Simulation summary

The recoil ejection of F from the surface of MgO(100), initially bare, with O swapped for 2 F at 5.7 nm⁻² (momentum imparted along the outward normal to the topmost atom, F, held to the surface by 3 F-Mg bonds, 1.41 nm² surface cell at 0 K) was studied in r²SCAN, where its mean length of its F-Mg bonds to the surface before the kick equals 2.04 angstrom, its q$_{Bader}$ of the kicked F (before the kick) equals -0.87 e and its avg. Bader charge (bonded Mg neighbors, pre-kick) equals 1.68 e.